First-principles data

Within HSE06-D3(BJ)//r2SCAN+rVV10, the reaction O-VOCl2* + H → O-VOCl* + HCl (ligand's removal by a hydrogen atom; following O-H* + VOCl3 → O-VOCl2* + HCl; the grafted V is bonded to one O of the surface) on α-cristobalite SiO2(101) with 4.9 single Si-OH groups per nm² (1.63 nm² slab cell) (remark: not checked against measurements) is found to have an adsorption energy before reaction (negative if bound) of -0.01 eV, a reaction energy (from the separated reactants to the separated products) of -1.87 eV, a reaction energy (from the separated reactants to the adsorbed products, before desorption) of -2.21 eV and a desorption energy of the gaseous product of 0.34 eV.